First-principles data

Q: What does r²SCAN+rVV10//rev-vdW-DF2 give for layer of C adatoms on the Al-terminated (10-11) surface of Ni2Al3 (slab cell with a surface area of 1.21 nm²) (remark: not checked against measurements; the surface itself rearranges; lies above a mixture of thinner and denser layers in rev-vdW-DF2)?
A: The integral formation energy per adsorbate at 5.8 nm⁻², CH4(g)/H2(g) references is 1.96 eV and the integral formation energy per adsorbate at 8.3 nm⁻², CH4(g)/H2(g) references is 2.12 eV.

Task: estimate the RPBE//rev-vdW-DF2 result for an adsorbed layer of CH3CH(CH2)CH3 on Al-terminated NiAl(100) (slab cell with a surface area of 1.0 nm²) (remark: not checked against measurements; a forced packing, past saturation).
Answer: integral formation energy per adsorbate at 6.0 nm⁻², CH4(g)/H2(g) references 4.21 eV, integral formation energy per adsorbate at 7.0 nm⁻², CH4(g)/H2(g) references 5.06 eV and integral formation energy per adsorbate at 8.0 nm⁻², CH4(g)/H2(g) references 6.36 eV

Task: estimate the optB88-vdW//rev-vdW-DF2 result for an adlayer of atomic P on Al/Cu-terminated θ-CuAl2(101) (1.41 nm² cell) (remark: not checked against measurements; the surface itself rearranges).
Answer: integral formation energy per adsorbate at 6.4 nm⁻², PH3(g)/H2(g) references -0.79 eV and integral formation energy per adsorbate at 8.5 nm⁻², PH3(g)/H2(g) references -0.70 eV

Task: estimate the RPBE//rev-vdW-DF2 result for C2H5 adsorbed on Al/Ru-terminated RuAl(110) (slab cell with a surface area of 1.01 nm²) (remark: not checked against measurements).
Answer: integral formation energy per adsorbate at 1.0 nm⁻², CH4(g)/H2(g) references 1.69 eV, integral formation energy per adsorbate at 2.0 nm⁻², CH4(g)/H2(g) references 1.68 eV, integral formation energy per adsorbate at 3.0 nm⁻², CH4(g)/H2(g) references 1.70 eV, integral formation energy per adsorbate at 3.9 nm⁻², CH4(g)/H2(g) references 1.71 eV, integral formation energy per adsorbate at 4.9 nm⁻², CH4(g)/H2(g) references 1.95 eV and integral formation energy per adsorbate at 5.9 nm⁻², CH4(g)/H2(g) references 2.06 eV